the reaction SiClI2* → SiI2* + Cl* on Si-terminated ZrSi2(021) (axes c < a < b) was studied in r²SCAN+rVV10//rev-vdW-DF2 (remark: the same calculation in rev-vdW-DF2 missed its lab check; the saddle has no imaginary mode on a rigid slab; the surface itself rearranges; the saddle is mainly another motion than the bond's breaking), where its activation barrier from the adsorbed reactant equals 0.49 eV.

An In atom (bonded to 6 O; 3.83 Å from the defect) at an O vacancy holding one H (charge -1; as H on metal; the missing O was bonded to 1 Ga and 2 Zn; nearest metals Zn at 1.6 Å, Zn at 1.9 Å, Ga at 2.0 Å, Zn at 2.9 Å and Ga at 3.3 Å) in In-Ga-Zn oxide (amorphous, 1:1:2 metal atomic ratio) was studied in LAK on r²SCAN geometries (remark: such values missed their lab check, which had only other elements; a learned potential made the glass; it may ionize in a larger cell; metals trap two of the electrons, and in HSE06 such forms are almost never as stable as charge +1), where its quadrupole coupling C_Q of ¹¹⁵In equals -160 MHz.

the germanium–arsenic neutral-atom pair in isolation (lowest state found, referenced to the free atoms) was studied in scalar-relativistic Hartree-Fock (remark: not checked against measurements), where its interaction energy (1.2 Å apart) equals 45.86 eV, its interaction energy (1.3 Å apart) equals 29.69 eV, its interaction energy (1.4 Å apart) equals 18.95 eV, its interaction energy (1.5 Å apart) equals 11.73 eV, its interaction energy (1.6 Å apart) equals 6.925 eV and its interaction energy (1.8 Å apart) equals 1.832 eV.

Within ωB97M-V without VV10//ωB97X-D3(BJ), gaseous BCl2(OMe) (name: dichloro(methoxy)borane) is found to have a dipole moment of 2.37 D.

An In atom (bonded to 4 O; to 5 O without the defect; 2.65 Å from the defect) at an O vacancy holding one H (charge +1; as H on metal; the missing O was bonded to 3 In and 1 Ga; nearest metals In at 2.0 Å, Ga at 2.0 Å, In at 2.7 Å, In at 3.3 Å and Ga at 3.6 Å) in In-Ga-Zn oxide (amorphous, 2:1:1 metal atomic ratio) was studied in LAK on r²SCAN geometries (remark: such values missed their lab check, which had only other elements; a learned potential made the glass), where its quadrupole coupling C_Q of ¹¹⁵In equals 340 MHz.

Within r2SCAN meta-GGA, the point defect Hg_C in cubic diamond (C) (lowest-energy structure taken separately for each charge) is found to have a relaxation volume (charge +1, Fermi level at the valence band top) of 16.7 Å³, a relaxation volume (charge +1, Fermi level at the conduction band bottom) of 17.6 Å³, a slope of the formation energy with tensile biaxial strain in the (001) plane (charge +1, Fermi level at the valence band top) of -841 meV/% and a slope of the formation energy with tensile strain under uniaxial stress along [110] (charge +1, Fermi level at the valence band top) of -415 meV/%.

Within r2SCAN meta-GGA, wurtzite GaN with 16.7% Ca and 16.7% Zr on the cation sublattice (σ = 0, monodomain, single SQS configuration, Ga32Ca8Zr8N48) (remark: not checked against measurements) is found to have a piezoelectric constant e33 of 1.37 C/m², a piezoelectric constant e31 of -0.59 C/m², a piezoelectric constant e15 of -0.28 C/m² and a piezoelectric constant e31,f of a clamped film of -1.28 C/m².

Fe on Ga's site next to a vacancy of N in wurtzite GaN (P63mc) (charge +1, spin 5/2, about Cs symmetry, nucleus: Fe with 3 N at 1.93 to 1.94 Å, part of the defect and with the most spin) was studied in r²SCAN on HSE06 geometries, where its net spin on the atom (in its Voronoi cell) equals 3.916 electrons.